Computed values

Task: estimate the r2SCAN+rVV10 result for CsOPaS2 (space group P2_1/m).
Answer: electron effective mass along b 17 m_e and electron mass 6° off the c-axis 31 m_e

Task: estimate the r²SCAN result for BrRe3S4 (space group P2_1/c).
Answer: electron DOS effective mass 2.8 m_e, effective density of states for electrons at T = 300 K 1.2e+20 cm⁻³, splitting between the lowest and second-lowest conduction bands 0.00 eV, m_h* 5.7 m_e, hole DOS effective mass 11 m_e and effective density of states at the valence band edge at 300 K 9e+20 cm⁻³